## wurtzite GaN [P6₃mc], oxygen at an interstitial site (Oᵢ), total magnetization (μB): 1 for q = +1, 0 for q = 0
HISS results
remark: the same atoms are lower as another defect; such values missed their lab check
PL FWHM (0 K, electron capture, initial charge +1): 0.36 eV

## the aqueous cleavage of the P-O bond of PO(OH)2-OPO(OH)2 (a cluster model of phosphosilicate glass) by OH⁻, 3 further explicit waters, etchant at 1 mol/L, dissociative path
r²SCAN-D4/SMD//B3LYP-D4 results
remark: this method missed its lab check; no saddle was found, so a constrained structure stands in for it; in ωB97M-V/SMD it lies below a neighboring minimum, so is no barrier from that side
Gibbs energy of the first transition state relative to the separated reactants (P-O breaks and 3 H transfers, 25 °C): -20.3 kJ/mol
ΔG‡(TS2) with respect to the separated reactants for P–O bond formation at 25 °C: -19.2 kJ mol⁻¹